WC gives a Br substitutional on Te (Br_Te) (next to 6 Bi) in a sheet of GeBi2Te4 (with 25% bromine and +3% equibiaxial strain in the sheet plane) (remark: doubtful) a workfunction of 4.06 eV.